Compound & Symmetry & Theory & Remark & Result \\
\hline
Mn2SeTe & Cm & PET-OMat-S (machine-learned potential) & doubtful & shear modulus (Hill average) 11.58 GPa; Young's modulus (Hill average) 31.35 GPa; Poisson's ratio (Hill average) 0.354; longitudinal speed of sound in a polycrystal 3.358 km/s; transverse speed of sound in a polycrystal 1.596 km/s; elastic Debye temperature 174.2 K \\
zinc-blende SnGe & - & DFT-LDA & - & shear modulus (Hill average) 32.55 GPa; Young's modulus (Hill average) 81.78 GPa; elastic constant C11 86.92 GPa; elastic constant C12 40.49 GPa; elastic constant C44 40.81 GPa \\
Al2ScLaN4 & R-3m & PET-OMat-S (machine-learned potential) & - & shear modulus (Hill average) 79.04 GPa; Young's modulus (Hill average) 205.7 GPa; elastic constant C11 280.4 GPa; elastic constant C12 121.9 GPa; elastic constant C13 85.93 GPa; elastic constant C33 417.1 GPa \\
SiGe & P-6m2 & GFN1-xTB (tight binding) & - & shear modulus (Hill average) 37.37 GPa; Young's modulus (Hill average) 96.27 GPa; elastic constant C11 133.4 GPa; elastic constant C12 51.91 GPa; elastic constant C13 40.84 GPa; elastic constant C33 147.9 GPa \\